Calculated properties

rock-salt ScSe (space group Fm-3m) was studied in DFT-LDA, where its mean density of states in a window of roughly ±0.2 eV centred on EF equals 0.560 states/eV per atom and its mean Fermi velocity ⟨vF⟩ equals 6.971 10⁵ m/s.